First-principles data

formula  space group  case  theory  result
CrKP2S7  C2, #5  -  PBEsol0  calculated largest energy gap near the Fermi level 3.468 eV; calculated energy gap between occupied and unoccupied states 3.468 eV; largest on-site spin moment 3.054 μB
CuPtCo(11-20)  P3m1, #156  4.0 Å thick film  r2SCAN  DOS within ~0.2 eV of EF 0.772 states/eV per atom; spin polarization near the Fermi level -52.85 %; largest on-site spin moment 2.126 μB